Computed values

Calculations on the point defect Fe$_{i}$ in m-hafnium(IV) oxide (M$_{tot}$ = 2 μ_B at q = 0, M$_{tot}$ = 1 μ_B at q = -1) with DD-r²SCAN (remark: a lower electronic state was found; the host also self-traps holes; such values missed their lab check) yield an emission bandwidth at 0 K for hole capture by a center of charge -1 of 0.42 eV.